| crystal | space group | case | theory | result |
|---|---|---|---|---|
| scheelite-type BaWO4 | - | +1% (001) biaxial strain | PET-OMat-S (machine-learned potential) | E_strained − E_unstrained 1.047 meV atom⁻¹; average in-plane normal stress (+ tensile, − compressive) 0.937 GPa |
| ordered Si0.5Ge0.125Sn0.375 | Cm, no. 8 | uniaxial [100] strain of -1% | DFT-r2SCAN | E_strained − E_unstrained 0.927 meV atom⁻¹; tension-positive uniaxial stress -1.172 GPa |
| KMg4SbBi2 | P4/mmm, no. 123 | uniaxial [001] strain of +2.4% | WC | E_strained − E_unstrained 1.925 meV atom⁻¹; tension-positive uniaxial stress 0.804 GPa |
| MgAgAl4 | C2/m | +2.4% biaxial strain in the (001) plane, other dimensions held | PET-OMat-S (machine-learned potential) | E_strained − E_unstrained 8.240 meV atom⁻¹; average in-plane normal stress (+ tensile, − compressive) 2.949 GPa |
| ScIn3GaN5 | R3m | -1.5% biaxial strain in the (0001) plane | PET-MAD-S 1.6+D3(BJ) (machine-learned potential) | E_strained − E_unstrained 6.041 meV atom⁻¹; average in-plane normal stress (+ tensile, − compressive) -4.589 GPa |
| Mg3Ga2O6 | R3m, no. 160 | -2.4% (0001) biaxial strain, out-of-plane dimension fixed | DFT-r2SCAN | E_strained − E_unstrained 16.66 meV atom⁻¹; average in-plane normal stress (+ tensile, − compressive) -10.68 GPa |
| Sr3Ti2ZrO9 | P-3m1 | +1.2% biaxial strain in the (0001) plane | DFT-PBEsol | E_strained − E_unstrained 3.669 meV atom⁻¹; average in-plane normal stress (+ tensile, − compressive) 3.873 GPa |
| BeZn3S4 | P-43m | +1.6% uniaxial strain along [001] | DFT-r2SCAN | E_strained − E_unstrained 1.073 meV atom⁻¹; tension-positive uniaxial stress 1.202 GPa |
| GaAl3As3Sb | Cm | -1.5% biaxial strain in the (100) plane | GFN1-xTB (tight binding) | E_strained − E_unstrained 4.066 meV atom⁻¹; average in-plane normal stress (+ tensile, − compressive) -1.938 GPa |
| YPb2 | Cmcm, no. 63 | +1.5% (100) biaxial strain | r²SCAN+SOC | E_strained − E_unstrained 2.885 meV atom⁻¹; average in-plane normal stress (+ tensile, − compressive) 1.140 GPa |
| SrCaRh4Sn4 | Cmmm, no. 65 | +3% axial strain along [001] at fixed cross-section | PET-OMAD-S (machine-learned potential) | E_strained − E_unstrained 7.690 meV atom⁻¹; tension-positive uniaxial stress 3.564 GPa |
| HfZr4S3Se7 | P3m1, no. 156 | uniaxial [11-20] strain of +1% | r²SCAN+D3(BJ) | E_strained − E_unstrained 0.912 meV atom⁻¹; tension-positive uniaxial stress 1.175 GPa |